{"formula": "a free-standing (110) film of 6 cation layers cut from tetragonal (P42/nmc) ZrO2", "case": "indexed on a 3.6 × 3.6 × 5.2 Å cell, in-plane lattice relaxed, with areas as cut, bare", "xc": "r2SCAN+rVV10", "remark": "the same calculation in HSE06 missed its lab check; the k-mesh can miss a band edge", "ionisation energy I from bulk Ev (mean of top and bottom faces) [eV]": 8.19}